First-principles data

With LDA, we obtain for CaCdGa3 (I-4m2) a density of states N(E) averaged over approximately E_F ± 0.2 eV of 0.226 states/eV per atom.
With LDA, we obtain for MoRh6Sn (P4/mmm) a density of states N(E) averaged over approximately E_F ± 0.2 eV of 0.648 states/eV per atom.
Calculations on Mo2TiSe6 (C2/m) (cell parameters taken from Zr2TiSe6) with rev-vdW-DF2 yield a density of states N(E) averaged over approximately E_F ± 0.2 eV of 0.492 states/eV per atom.
Calculations on Ba2Au2Zn (Immm) (cell parameters taken from Ba2Rh2Zn) with LDA yield a density of states N(E) averaged over approximately E_F ± 0.2 eV of 0.537 states/eV per atom.
With PBEsol, we obtain for α′-Ag3In (Pm-3m) (shear strain of +5.4% between the [110] and [001] directions) a density of states N(E) averaged over approximately E_F ± 0.2 eV of 0.295 states/eV per atom, an avg. Fermi velocity v_F of 12.09 10⁵ m/s and a tangential stress of 1.907 GPa.
Calculations on TaO (P4/nmm) with HSE06 yield a density of states N(E) averaged over approximately E_F ± 0.2 eV of 0.543 states/eV per atom and an avg. Fermi velocity v_F of 4.521 10⁵ m/s.
Calculations on SrMgSn2Al (I-4m2) with r²SCAN+SOC yield a density of states N(E) averaged over approximately E_F ± 0.2 eV of 0.302 states/eV per atom.
With PBEsol, we obtain for PdAuZn (I4mm) a density of states N(E) averaged over approximately E_F ± 0.2 eV of 0.287 states/eV per atom, an avg. Fermi velocity v_F of 9.094 10⁵ m/s, a shear modulus (VRH average) of 33.03 GPa, an E_Hill of 92.92 GPa, an elastic constant C11 of 202.6 GPa and an elastic constant C12 of 137.3 GPa.
Calculations on Ga3In2Bi5 (I-4m2) ((100) plane strained biaxially by +1.6%) with PBEsol yield a density of states N(E) averaged over approximately E_F ± 0.2 eV of 0.138 states/eV per atom, a strain energy of 3.500 meV/atom and a direction-averaged in-plane stress σ_ip (positive for tension) of 1.009 GPa.
With TM, we obtain for Ta3Cu2Al3 (P3m1) a density of states N(E) averaged over approximately E_F ± 0.2 eV of 0.414 states/eV per atom.
With SCAN, we obtain for CoSnSb (F-43m) a density of states N(E) averaged over approximately E_F ± 0.2 eV of 0.481 states/eV per atom and an avg. Fermi velocity v_F of 4.728 10⁵ m/s.
Calculations on Zr4C2SSe (P-6m2) with PBEsol yield a density of states N(E) averaged over approximately E_F ± 0.2 eV of 0.200 states/eV per atom, a shear modulus (VRH average) of 119.2 GPa, an E_Hill of 290.9 GPa, an elastic constant C11 of 304.1 GPa, an elastic constant C12 of 93.41 GPa and an elastic constant C13 of 111.4 GPa.
Calculations on Y2Rh2Sb (Immm) with r²SCAN+SOC yield a density of states N(E) averaged over approximately E_F ± 0.2 eV of 0.402 states/eV per atom.
With PBEsol, we obtain for Y2CoRu3P4 (C222) ((001) plane strained biaxially by +1%) a density of states N(E) averaged over approximately E_F ± 0.2 eV of 0.524 states/eV per atom, a strain energy of 3.359 meV/atom and a direction-averaged in-plane stress σ_ip (positive for tension) of 3.583 GPa.
With SG4, we obtain for Ti2Mo2C3 (C2/m) a density of states N(E) averaged over approximately E_F ± 0.2 eV of 0.365 states/eV per atom.
With r2SCAN, we obtain for ZrTa3Ge2 (I4mm) a density of states N(E) averaged over approximately E_F ± 0.2 eV of 0.316 states/eV per atom, a direction-averaged Drude plasma frequency of 3.662 eV, a bare in-plane plasma frequency ω_p,ab of 4.211 eV, a Drude plasma energy ħω_p along the c axis of 2.184 eV, a direction-averaged resistivity scaling figure of merit (ρ_0λ) of 21.54 10⁻¹⁶ Ω m² and a basal-plane ρλ of 17.20 10⁻¹⁶ Ω m².
Calculations on ZrTi2Ag (P4/mmm) with MS-B86bl yield a density of states N(E) averaged over approximately E_F ± 0.2 eV of 0.935 states/eV per atom and an avg. Fermi velocity v_F of 2.226 10⁵ m/s.
With r²SCAN+D3(BJ), we obtain for Au2Br3Cl (Pm) (at 2 gigapascals) a density of states N(E) averaged over approximately E_F ± 0.2 eV of 0.736 states/eV per atom.
With WC, we obtain for Ti4ZnInO2 (P-6m2) a density of states N(E) averaged over approximately E_F ± 0.2 eV of 0.699 states/eV per atom.
With optB86b-vdW, we obtain for MoNiAl (Imma) a density of states N(E) averaged over approximately E_F ± 0.2 eV of 0.574 states/eV per atom.
With HSE06+D3(BJ), we obtain for 1T-NbSe2 (P-3m1) (+1.5% uniaxial strain along [1-100]) a density of states N(E) averaged over approximately E_F ± 0.2 eV of 0.436 states/eV per atom, an avg. Fermi velocity v_F of 6.147 10⁵ m/s, a strain energy of 2.298 meV/atom and a σ (uniaxial, tension positive) of 2.189 GPa.
With LDA, we obtain for BaMgPd2In2 (P-3m1) a density of states N(E) averaged over approximately E_F ± 0.2 eV of 0.552 states/eV per atom.
With r²SCAN+rVV10, we obtain for LaRuIrB2 (I-4m2) (cell parameters taken from LaRuCoB2) a density of states N(E) averaged over approximately E_F ± 0.2 eV of 0.427 states/eV per atom.
Calculations on Mo2Co3Ag (P-6m2) (cell parameters taken from Mo2Co3Ni) with r2SCAN yield a density of states N(E) averaged over approximately E_F ± 0.2 eV of 0.831 states/eV per atom, a spin polarisation in the vicinity of the Fermi level of -21.97 % and a largest atomic spin magnetic moment of 1.508 μ_B.